Simulation summary

PBE0-D3(BJ) on r2SCAN+rVV10 geometries gives the reaction Si-N + H2O → Si-OH + H-N of one molecule with one Si-N bond in amorphous SiOCN with 11% H (modelled as Si40O40N18C10H14) (at one 1.76 Å bond picked as typical, with the attacked Si bonded to 2 O and 2 N, and the leaving N to 3 Si at angles of 119° and 124° to the bond) (remark: barely checked against measurements; the glass is a bond-switching model; probably about 0.2 eV too low, to judge by coupled cluster on molecules; includes a lasting rearrangement of the glass) a saddle-point energy (isolated molecule + pristine glass taken as zero) of 1.48 eV. rev-vdW-DF2 gives SiH2SiH2 on the Si-terminated (10-12) surface of NbSi2 (remark: an adsorbate has partly split) a shortest bond between an Si atom of the adsorbate and an Si atom of the surface of 2.36 Å, a closest Si(ads)–Nb(surf) contact of 2.61 Å, a closest H(ads)–Nb(surf) contact of 1.94 Å, a longest intra-adsorbate Si-H bond length of 1.71 Å and a silicon–silicon bond length in the adsorbate of 2.77 Å. RPBE//rev-vdW-DF2 predicts that CCHCHC(CH)CHC* dissociation into CCHCHCCHC* and CH* on Ru(0001) (remark: not checked against measurements) has a ΔE of reaction with adsorbates at infinite separation of -0.50 eV. transition-state theory on PBE0-D3(BJ) gives the gas-phase reaction MoOCl4 + HF → MoOFCl3 + HCl (remark: not checked against measurements; the barrier from the reactants' complex may be much higher) a log10 of the effective first-order rate constant in s⁻¹ for 100 Pa of coreactant at 200 °C of -0.4, a log10 of the effective first-order rate constant in s⁻¹ for 100 Pa of coreactant at 300 °C of 0.2 and a log10 of the effective first-order rate constant in s⁻¹ for 100 Pa of coreactant at 400 °C of 0.6.